DFT results

compound, system, method, spin population summed over all Mg atoms [electrons], spin population summed over all N atoms [electrons], spin population summed over all Na atoms [electrons], spin population summed over all O atoms [electrons]
B1 MgO, "sodium incorporated on the magnesium sublattice paired with nitrogen incorporated on the oxygen sublattice, charge +3, spin 1/2, about C1 symmetry", DD-PBE0 on HSE06 geometries, 0.03, 0.58, 0.00, 0.39